First-principles data

crystal; space group; case; functional; E_surf [J m⁻²]
Pb2Sn2SeTe3; R-3m; (10-10) surface, 6.4 Å film; DFT-r2SCAN; 0.33